Calculated properties

Crystal & Symmetry & Method & Remark & Mixing energy relative to VNi$_{3}$ and VCu$_{3}$ in the I4/mmm structure [meV per atom] \\
\hline
V2Cu5Ni & P-4m2 & DFT-PBEsol & doubtful: the cell and its end members may not have kept one structure & 17.46 \\
V$_{2}$CuNi$_{5}$ & Cmmm, No. 65 & DFT (r2SCAN) & doubtful: the cell and its end members may not have kept one structure & -6.809 \\